Computed values

Formula; System; Theory; Remark; Result
bare TiN(100); "reaction [C7H6O]* + Mo(CO)6 → [C7H6O]Mo(CO)5* + CO at a full inhibitor layer of benzaldehyde (bound by benzaldehyde → benzaldehyde*; 2.2 per nm²), 1.78 nm² cell, gas at 10 Pa"; transition-state theory on optB88-vdW//r2SCAN+rVV10; "not checked against measurements; a higher saddle may lie on the way; its electronic state is in doubt; no saddle was found; the products lie above the transition state; with estimated vibrations"; log10 of the reaction probability per collision (250 °C) -6.4
amorphous SiO₂ with 4.1 OH/nm²; reaction O-H* + Cu(dmap)2 → O-Cu(dmap)* + Hdmap (Cu(dmap)2 = bis(1-dimethylamino-2-propoxo)copper), 1.45 nm² cell, gas at 10 Pa; transition-state theory on rev-vdW-DF2//r2SCAN+rVV10; "this method missed its lab check on sticking probabilities; no saddle was found; one patch of a glass that a learned potential made; the slab has a lower form"; log10 of the reaction probability per collision (250 °C) 0.0
(2×2)-O/Ru(0001) with 1/4 ML of O at hcp sites; "reaction MoO2Cl2 → MoO2Cl* + Cl* at a full inhibitor layer of (dimethylamino)trimethylsilane (bound by SiMe3(NMe2) → SiC3H9* + C2H6N*; 1.1 per nm²), less one molecule per cell,, 1.76 nm² cell, gas at 10 Pa"; transition-state theory on optB88-vdW//r2SCAN+rVV10; "not checked against measurements; an upper limit; with estimated vibrations"; log10 of the reaction probability per collision (400 °C) 0.0